Calculated properties

Calculations on KBe4GeAs2 [P4mm] with r²SCAN yield a formation energy of -0.14 eV per atom.
With r2SCAN+U, we obtain for alpha-BiFeO3 a formation energy of -1.53 eV per atom.
With r²SCAN, we obtain for Rh3TlInSe2 [R-3m] a formation energy of -0.41 eV per atom.
Calculations on Na2SnSe3 [Cc] with r2SCAN+rVV10 yield a formation energy of -0.90 eV per atom.
With HSE, we obtain for GaSbO4 [I4_1md] a formation energy of -1.64 eV per atom.
With r²SCAN, we obtain for LiSnF3 [R3m] a formation energy of -2.70 eV per atom.
With r²SCAN, we obtain for KNbMoO6 [R3m] a formation energy of -2.44 eV per atom.
With r2SCAN+rVV10, we obtain for Li2CeP2 [P-3m1] a formation energy of -1.13 eV per atom.
With r2SCAN+D4, we obtain for LiBiTe2 [Pmn2_1] a formation energy of -0.49 eV per atom.
With r²SCAN, we obtain for CdGeN2 [I-42d] a formation energy of -0.06 eV per atom.
With r²SCAN, we obtain for Li3PtSi [R3m] a formation energy of -0.63 eV per atom.
With r²SCAN, we obtain for MgRhSi [Pnma] a formation energy of -0.74 eV per atom.
Calculations on LiHgBS3 [Cc] with r2SCAN+rVV10 yield a formation energy of -0.66 eV per atom.
Calculations on Ti2VAlC2 [P63/mmc] with r²SCAN yield a formation energy of -0.77 eV per atom.
Calculations on Cs3Hg6Sn4F23 [C2/m] with r²SCAN yield a formation energy of -2.38 eV per atom.
Calculations on MoSeS [P6_3mc] with HSE06+D3 yield a formation energy of -0.85 eV per atom.
Calculations on NaNi2As2 [I4/mmm] with r²SCAN yield a formation energy of -0.40 eV per atom.
Calculations on Li2BC [R3m] with GGA-PBE yield a formation energy of -0.28 eV per atom.
With r2SCAN+D4, we obtain for CuHgAlCl6 [C2] a formation energy of -1.18 eV per atom.
Calculations on CaSeO3 [P2_1/m] with r2SCAN+rVV10 yield a formation energy of -2.05 eV per atom.
Calculations on La2InGaO6 [P2_1/c] with r²SCAN yield a formation energy of -2.87 eV per atom.
With r²SCAN, we obtain for CuPSe [Cc] a formation energy of -0.17 eV per atom.
Calculations on CsPt2Bi2 [I4/mmm] with GGA-PBE yield a formation energy of -0.25 eV per atom.
With r²SCAN, we obtain for elpasolite Cs2AgBiCl6 a formation energy of -1.59 eV per atom.